Computed values

RPBE predicts that Co at the Mo(110)/TiN(001) coincidence interface (one solute atom per 0.84 nm², matched at 12:10 surface cells, rotated by 26.2°, TiN strained by -1.9% and -4.1%) (remark: the same calculation in r2SCAN missed its lab check; an idealized interface, with no sites tried inside the TiN; the fracture surfaces are metastable) has a Rice-Wang change in the work of separation per solute atom (negative if embrittling) (solute on the Mo fracture surface) of -0.24 eV.
RPBE gives the Bi impurity in the bcc-Mo Σ3(110) twist GB (one solute atom per 0.84 nm²) (remark: only its sign in r2SCAN was checked against measurements) a Rice-Wang change in the work of separation per solute atom (negative if embrittling) (solute left where the cleavage finds it) of -3.45 eV.
DFT-PBEsol gives interstitial B at the coincidence interface of tetragonal MoSi2(110) with O-terminated α-quartz SiO2(0001) (one solute atom per 1.59 nm², matched at 9:7 surface cells, rotated by 19°, SiO2 strained by 4.4% and 4%) (remark: the same calculation in r2SCAN missed its lab check; an idealized interface, with no sites tried inside the SiO2; the partner has distorted; the conductor would break within itself first; the fracture surfaces are metastable; the bare oxygen-rich face may have a lower form) a Rice-Wang change in the work of separation per solute atom (negative if embrittling) (solute on the MoSi2 fracture surface) of -0.38 eV.
DFT-r2SCAN predicts that interstitial B at the coincidence interface of tetragonal MoSi2(110) with N-terminated wurtzite AlN(000-1) (one solute atom per 0.71 nm², matched at 4:9 surface cells, rotated by 0.1°, AlN strained by -2.8% and -3.1%) (remark: this method missed its lab check; an idealized interface, with no sites tried inside the AlN; the fracture surfaces are metastable; the conductor would break within itself first; includes a transfer of charge that parted faces wouldn't have) has a Rice-Wang change in the work of separation per solute atom (negative if embrittling) (solute on the AlN fracture surface) of -3.82 eV and a change in the work of separation per area (solute on the AlN fracture surface) of -0.86 J/m².
DFT-r2SCAN predicts that the Si→Mn substitution at the coincident-site-lattice interface of C54 TiSi2(001) and Ru(0001) (one solute atom per 0.79 nm², matched at 1:3 surface cells, rotated by 29.9°, Ru strained by 2% and 1.4%, with a the shortest axis and c the longest) (remark: this method missed its lab check; an idealized interface, with no sites tried inside the Ru; the conductor would break within itself first) has a Rice-Wang change in the work of separation per solute atom (negative if embrittling) (solute on the Ru fracture surface) of -0.09 eV and a change in the work of separation per area (solute on the Ru fracture surface) of -0.02 J/m².
DFT-PBEsol gives Pt at the Σ3 symmetric tilt boundary with (112) boundary plane and [1-10] tilt axis in fcc Cu (one solute atom per 0.63 nm²) (remark: only its sign in r2SCAN was checked against measurements) a Rice-Wang change in the work of separation per solute atom (negative if embrittling) (solute at its most stable site on either fracture surface) of 0.02 eV.
DFT-PBEsol gives gallium at the coincidence-lattice interface of copper (111) with the titanium-terminated (111) face of TiN (one solute atom per 0.66 nm², matched at 4:3 surface cells, rotated by 30°, TiN strained by -2.4% and -2.4%) (remark: the same calculation in r2SCAN missed its lab check; an idealized interface, with no sites tried inside the TiN; the conductor would break within itself first) a Rice-Wang change in the work of separation per solute atom (negative if embrittling) (solute on the TiN fracture surface) of 0.30 eV.
RPBE gives Hf at the coincidence interface of Ru(0001) with β-Si3N4(0001) (one solute atom per 1.58 nm², matched at 25:3 surface cells, rotated by 30°, Si3N4 strained by 2.6% and 2.6%) (remark: the same calculation in r2SCAN missed its lab check; an idealized interface, with no sites tried inside the Si3N4; the fracture surfaces are metastable; includes a transfer of charge that parted faces wouldn't have) a Rice-Wang change in the work of separation per solute atom (negative if embrittling) (solute on the Si3N4 fracture surface) of 0.15 eV.
RPBE predicts that oxygen at the [1-10] tilt Σ3 (112) symmetric coincidence-site-lattice grain boundary in BCC Ta (one solute atom per 0.80 nm²) (remark: only its sign in r2SCAN was checked against measurements) has a Rice-Wang change in the work of separation per solute atom (negative if embrittling) (solute at its most stable site on either fracture surface) of -1.24 eV.
r²SCAN+rVV10 predicts that interstitial F at the coincidence interface of C54 TiSi2(001) with two sheets of graphene (one solute atom per 0.59 nm², matched at 1:4 surface cells, rotated by 0.1°, graphene strained by -2.8% and -3.4%, with a the shortest axis and c the longest) (remark: the same calculation in r2SCAN missed its lab check; an idealized interface, with no sites tried inside the graphene; the fracture surfaces are metastable) has a Rice-Wang change in the work of separation per solute atom (negative if embrittling) (solute on the TiSi2 fracture surface) of -0.96 eV and a change in the work of separation per area (solute on the TiSi2 fracture surface) of -0.26 J/m².
RPBE predicts that interstitial B at the Al-terminated θ-CuAl2(001)/Ta-terminated WC-type TaN(0001) coincidence interface (one solute atom per 1.08 nm², matched at 3:15 surface cells, rotated by 15°, TaN strained by 0.1% and -3.7%) (remark: the same calculation in r2SCAN missed its lab check; an idealized interface, with no sites tried inside the TaN; the fracture surfaces are metastable; may depend strongly on the coverage; the conductor would break within itself first) has a Rice-Wang change in the work of separation per solute atom (negative if embrittling) (solute on the CuAl2 fracture surface) of -0.46 eV.
RPBE gives Mo at the Cu(111)/N-terminated wurtzite AlN(000-1) coincidence interface (one solute atom per 0.72 nm², matched at 13:9 surface cells, rotated by 13.9°, AlN strained by -2.2% and -2.2%) (remark: the same calculation in r2SCAN missed its lab check; an idealized interface, with no sites tried inside the AlN; the cell's two interfaces act on each other across the thin layer; the fracture surfaces are metastable; the conductor would break within itself first; includes a transfer of charge that parted faces wouldn't have) a Rice-Wang change in the work of separation per solute atom (negative if embrittling) (solute on the AlN fracture surface) of -3.44 eV.
DFT-PBEsol gives the Ta_Al substitutional defect at the NiAl(110)/Ru(0001) coincidence-lattice interface (one solute atom per 0.93 nm², matched at 8:15 surface cells, rotated by 30°, Ru strained by -0.2% and -2.2%) (remark: the same calculation in r2SCAN missed its lab check; an idealized interface, with no sites tried inside the Ru; the conductor would break within itself first) a Rice-Wang change in the work of separation per solute atom (negative if embrittling) (solute on the NiAl fracture surface) of 0.25 eV.
DFT-PBEsol predicts that S replacing Si at the (113) twin boundary in C54-phase TiSi2 (one solute atom per 0.72 nm², with a the shortest axis and c the longest) (remark: not checked against measurements; may depend strongly on the coverage; the fracture surfaces are metastable) has a Rice-Wang change in the work of separation per solute atom (negative if embrittling) (solute at its most stable site on either fracture surface) of -0.96 eV.
DFT-PBEsol predicts that Zr impurity at the Σ5 (310)[001] symmetric tilt grain boundary in face-centered cubic Rh (one solute atom per 0.91 nm²) (remark: only its sign in r2SCAN was checked against measurements) has a Rice-Wang change in the work of separation per solute atom (negative if embrittling) (solute at its most stable site on either fracture surface) of 0.43 eV.
DFT-r2SCAN gives interstitial fluorine at the Σ7 symmetric tilt grain boundary with (321) boundary plane and [-111] tilt axis in CsCl-type NiAl (one solute atom per 0.92 nm²) (remark: not checked against measurements) a Rice-Wang change in the work of separation per solute atom (negative if embrittling) (solute left where the cleavage finds it) of -0.41 eV, a change in the work of separation per area (solute left where the cleavage finds it) of -0.07 J/m² and a free-surface segregation energy from an interstitial site in bulk NiAl (negative if bound) (solute left where the cleavage finds it) of -2.37 eV.
RPBE gives an B interstitial at the coincidence-lattice interface between tetragonal-phase MoSi2(110) and Ti(0001) (one solute atom per 0.71 nm², matched at 4:9 surface cells, rotated by 0.1°, Ti strained by 2.8% and 2.5%) (remark: the same calculation in r2SCAN missed its lab check; an idealized interface, with no sites tried inside the Ti; a lower, rearranged form isn't counted; the conductor would break within itself first) a Rice-Wang change in the work of separation per solute atom (negative if embrittling) (solute on the MoSi2 fracture surface) of 0.59 eV.
RPBE predicts that F at the [1-210](20-21) STGB in hcp Ru (tilt axis [1-210], boundary plane (20-21)) (one solute atom per 0.72 nm²) (remark: only its sign in r2SCAN was checked against measurements) has a Rice-Wang change in the work of separation per solute atom (negative if embrittling) (solute at its most stable site on either fracture surface) of -3.76 eV.
DFT-PBEsol gives S at the Cu(111)/Mo(110) coincidence interface (one solute atom per 1.11 nm², matched at 10:8 surface cells, rotated by 5.3°, Mo strained by 0.3% and -1.7%) (remark: the same calculation in r2SCAN missed its lab check; an idealized interface, with no sites tried inside the Mo; the conductor would break within itself first) a Rice-Wang change in the work of separation per solute atom (negative if embrittling) (solute on the Mo fracture surface) of -3.03 eV.
DFT-PBEsol predicts that Bi at the Ta-terminated Cu(111)/B1-TaN(111) coincidence interface (one solute atom per 0.72 nm², matched at 13:9 surface cells, rotated by 13.9°, TaN strained by -2.3% and -2.3%) (remark: the same calculation in r2SCAN missed its lab check; an idealized interface, with no sites tried inside the TaN; the partner has distorted; the conductor would break within itself first) has a Rice-Wang change in the work of separation per solute atom (negative if embrittling) (solute on the Cu fracture surface) of -2.20 eV.
DFT-PBEsol predicts that manganese substituted on a Ti site at the CSL interface between C54-type TiSi2(001) and bcc Ta(110) (one solute atom per 1.18 nm², matched at 6:15 surface cells, rotated by 10.7°, Ta strained by 1.6% and 0.2%, with a the shortest axis and c the longest) (remark: the same calculation in r2SCAN missed its lab check; an idealized interface, with no sites tried inside the Ta; the conductor would break within itself first) has a Rice-Wang change in the work of separation per solute atom (negative if embrittling) (solute on the TiSi2 fracture surface) of 0.28 eV.
DFT-PBEsol gives Ti at the coincidence interface of Cu(111) with W(110) (one solute atom per 1.11 nm², matched at 10:8 surface cells, rotated by 5.3°, W strained by -0.3% and -2.3%) (remark: the same calculation in r2SCAN missed its lab check; an idealized interface, with no sites tried inside the W; the conductor would break within itself first) a Rice-Wang change in the work of separation per solute atom (negative if embrittling) (solute on the Cu fracture surface) of 0.37 eV.
DFT-r2SCAN gives Cu at the coincidence interface of Rh(111) with Ti(0001) (one solute atom per 1.00 nm², matched at 16:13 surface cells, rotated by 13.9°, Ti strained by 1.6% and 1.6%) (remark: this method missed its lab check; an idealized interface, with no sites tried inside the Ti; a lower structure may exist; the conductor would break within itself first) a Rice-Wang change in the work of separation per solute atom (negative if embrittling) (solute on the Ti fracture surface) of 0.33 eV and a change in the work of separation per area (solute on the Ti fracture surface) of 0.05 J/m².
RPBE predicts that copper at the [1-10] tilt Σ3 (112) symmetric coincidence-site-lattice grain boundary in BCC W (one solute atom per 0.74 nm²) (remark: only its sign in r2SCAN was checked against measurements) has a Rice-Wang change in the work of separation per solute atom (negative if embrittling) (solute left where the cleavage finds it) of -1.01 eV.
DFT-PBEsol predicts that Ru substituting for Si at the coincidence interface of C54 TiSi2(001) with Ti-terminated TiN(111) (one solute atom per 1.38 nm², matched at 7:19 surface cells, rotated by 4.2°, TiN strained by -3.1% and -3.6%, with a the shortest axis and c the longest) (remark: the same calculation in r2SCAN missed its lab check; an idealized interface, with no sites tried inside the TiN; may depend strongly on the coverage; the host has moments that may be an artifact; the interface was relaxed in a higher electronic state; the conductor would break within itself first) has a Rice-Wang change in the work of separation per solute atom (negative if embrittling) (solute on the TiN fracture surface) of 1.61 eV.
DFT-PBEsol predicts that Mo substituting for Ni at the coincidence interface of NiAl(110) with bcc Ta(110) (one solute atom per 0.70 nm², matched at 2:3 surface cells, rotated by 0°, Ta strained by 0.1% and 0.1%) (remark: the same calculation in r2SCAN missed its lab check; an idealized interface, with no sites tried inside the Ta; the conductor would break within itself first) has a Rice-Wang change in the work of separation per solute atom (negative if embrittling) (solute on the NiAl fracture surface) of 0.70 eV.
DFT-r2SCAN predicts that Ge at the coincidence heterointerface of Cu(111) on Si-terminated 3C-SiC(111) (one solute atom per 0.72 nm², matched at 13:9 surface cells, rotated by 13.9°, SiC strained by -1.4% and -1.4%) (remark: this method missed its lab check; an idealized interface, with no sites tried inside the SiC; the conductor would break within itself first; includes a transfer of charge that parted faces wouldn't have) has a Rice-Wang change in the work of separation per solute atom (negative if embrittling) (solute on the SiC fracture surface) of -1.01 eV and a change in the work of separation per area (solute on the SiC fracture surface) of -0.22 J/m².
DFT-r2SCAN predicts that Ag at the coincidence heterointerface of Ir(111) on Si-terminated 3C-SiC(111) (one solute atom per 0.77 nm², matched at 4:3 surface cells, rotated by 30°, SiC strained by 1.9% and 1.9%) (remark: this method missed its lab check; an idealized interface, with no sites tried inside the SiC; the conductor would break within itself first) has a Rice-Wang change in the work of separation per solute atom (negative if embrittling) (solute on the Ir fracture surface) of -0.46 eV and a change in the work of separation per area (solute on the Ir fracture surface) of -0.10 J/m².
RPBE gives N at the Σ11 (113)[1-10] symmetric tilt grain boundary of fcc Au (one solute atom per 0.71 nm²) (remark: only its sign in r2SCAN was checked against measurements) a Rice-Wang change in the work of separation per solute atom (negative if embrittling) (solute left where the cleavage finds it) of -0.59 eV.
DFT-PBEsol predicts that Zn substituting for Al at the coincidence interface of Al-terminated θ-CuAl2(001) with TiN(001) (one solute atom per 0.72 nm², matched at 1:4 surface cells, rotated by 0°, TiN strained by 0.3% and 0.3%) (remark: the same calculation in r2SCAN missed its lab check; an idealized interface, with no sites tried inside the TiN) has a Rice-Wang change in the work of separation per solute atom (negative if embrittling) (solute on the CuAl2 fracture surface) of -0.26 eV.
RPBE gives interstitial B at the coincidence interface of Si-terminated CoSi2(111) with bcc Ta(110) (one solute atom per 1.22 nm², matched at 5:8 surface cells, rotated by 24.7°, Ta strained by 0.5% and -1.5%) (remark: the same calculation in r2SCAN missed its lab check; an idealized interface, with no sites tried inside the Ta; it's nearly two separate defects in one place; on the faces it's nearly two separate defects; the conductor would break within itself first) a Rice-Wang change in the work of separation per solute atom (negative if embrittling) (solute on the Ta fracture surface) of -0.21 eV.
RPBE predicts that Ru at the Σ3 (112)[1-10] symmetric tilt grain boundary in fcc Ir (one solute atom per 0.72 nm²) (remark: only its sign in r2SCAN was checked against measurements) has a Rice-Wang change in the work of separation per solute atom (negative if embrittling) (solute at its most stable site on either fracture surface) of -0.06 eV.